DFT results

r²SCAN run on Li2MnOS (Imma, No. 74) finished: theoretical density = 3.16 g/cm³, formation energy with respect to competing phases = 20 meV per atom, cohesion energy = 4.09 eV per atom